{"formula": "TmGaO3", "sg": "P-3c1", "xc": "r2SCAN meta-GGA", "remark": "4f moments left out", "magnetization M [μ_B/atom]": 0.00}
{"formula": "MgCaF4", "sg": "I4_1/a", "xc": "r2SCAN meta-GGA", "magnetization M [μ_B/atom]": 0.00}